First-principles data

When interstitial O at the asymmetric 53° grain boundary (12 -10 -2 3)/(-4 -6 10 13) in hcp Ru (MLFF-screened site, rank 47 out of 161 counting from the most stable, areal solute concentration 0.77 atoms/nm²) is calculated with r²SCAN + Landauer transport (remark: this method missed its lab check on pure metals' clean boundaries), the additional specific resistance due to the solute is 0.050 fΩ m², the specific resistance (resistance × area) is 0.837 fΩ m², the mean R for electrons entering the boundary from the (12 -10 -2 3) grain is 53.5 %, the mean R for electrons entering the boundary from the (-4 -6 10 13) grain is 60.5 % and the Landauer conductance per unit area is 0.6812 ×10¹⁵ S/m². We ran PBEsol + Landauer transport on phosphorus at the symmetric [001] tilt boundary Σ13 (510) of bcc molybdenum (interstitial, 3.95 solute atoms/nm²) (remark: the same calculation in r2SCAN missed its lab check on pure metals' clean boundaries; may not be converged) and found that its additional specific resistance due to the solute is 0.308 fΩ m², its specific resistance (resistance × area) is 0.868 fΩ m², its electron reflection coefficient R (mean) is 52.5 % and its Landauer conductance per unit area is 0.6046 ×10¹⁵ S/m². When S at the Σ7 (111) twist grain boundary in fcc Cu (occupying Cu lattice sites, 0.86 solutes per nm²) is calculated with r²SCAN + Landauer transport (remark: this method missed its lab check on pure metals' clean boundaries; the solute changed the boundary's structure; may not be converged), the additional specific resistance due to the solute is 0.066 fΩ m², the specific resistance (resistance × area) is 0.170 fΩ m², the electron reflection coefficient R (mean) is 16.0 % and the Landauer conductance per unit area is 0.9384 ×10¹⁵ S/m².